First-principles data

[r2SCAN] amorphous In-Zn-O with In:Zn = 5:1, O atom (bonded to 4 In; 3.51 Å from the defect) at an O vacancy with one H 3.4 Å away (charge -1; as H on metal; the missing O was bonded to 3 In and 1 Zn; the metals nearest to the vacant site are In at 1.7 Å, In at 2.0 Å, In at 2.4 Å, In at 2.5 Å and Zn at 3.7 Å) (remark: such values missed their lab check; a learned potential made the glass; the structure isn't a minimum in HSE06; it may ionize in a larger cell; metals trap two of the electrons, and in HSE06 such forms are almost never as stable as charge +1): C_Q(¹⁷O) = 2.77 MHz, EFG asymmetry parameter η = 0.69
[r²SCAN ΔSCF on r²SCAN+rVV10 geometries] β-Si₃N₄ (0001) surface without adsorbates, N atom (bonded to N, and to N and Si of the surface) of intact adsorbed N2O, at a coverage of 0.67/nm² (remark: not checked against measurements; the surface is metastable, as it has a lower form): ΔBE_initial(N 1s) vs N bonded to N in gas-phase N₂O = 2.08 eV